Simulation summary

GeSb2Se4 [R3m, no. 160] was studied in r2SCAN+rVV10 (remark: doubtful), where its average electron effective mass equals 0.18 m_0. Within optB88-vdW, a Ta atom occupying a Ti lattice site in ZnCuTi2Si4 [P-4m2, no. 115] (with 25% tantalum) is found to have an average DOS within approximately ±0.4 eV of the Fermi level of 0.230 states/eV per atom. SnCs2I6 double perovskite (111) (7.0 Å thick film) was studied in PBE, where its ionisation energy equals 5.8 eV. Experimentally, SnCs2I6 (Fm-3m) has an ionisation energy of 5.92 eV (approximate value, X-ray photoelectron spectroscopy). CdGe3S4 [R3m, no. 160] was studied in PBEsol, where its mean atomic volume equals 20 A^3/atom.